Simulation summary

1. H2_ads → 2 H_ads on Ir(111) (PF3 precoverage = 2.9 nm⁻²), in-plane cell area 1.03 nm²: RPBE//rev-vdW-DF2 (remark: a stray imaginary mode, so a lower structure may lie near; the saddle is mainly another motion than the bond's breaking; the clean surface's value is doubtful) coverage-induced shift of the transition-state energy from its clean-surface value, both relative to the gas phase 0.05 eV
2. a-In–Ga–Zn–O with cation ratio In:Ga:Zn = 2:3:1, In atom (bonded to 6 O; 3.91 Å from the defect) at interstitial H (charge -1; as H on metal; nearest metals In at 1.7 Å, In at 3.0 Å, Ga at 3.1 Å, Ga at 3.3 Å and Ga at 3.6 Å): DFT-r2SCAN (remark: such values missed their lab check, which had only other elements; a learned potential made the glass; usually not the lowest form at this charge) quadrupole coupling constant C_Q of ¹¹⁵In -86 MHz, electric field gradient asymmetry parameter 0.86